{"formula": "Sc2Te", "sg": "I4/mmm", "case": "W atom occupying a Sc lattice site (5-fold site), 1 of 20 replaced", "xc": "r²SCAN", "density of states within about 0.4 eV of the Fermi energy [states/eV per atom]": 0.872}
{"formula": "Ni2Ir3La", "sg": "P6/mmm", "case": "Pd atom occupying a Ni lattice site, 1 of 12 replaced", "xc": "optB88-vdW", "density of states within about 0.4 eV of the Fermi energy [states/eV per atom]": 0.933}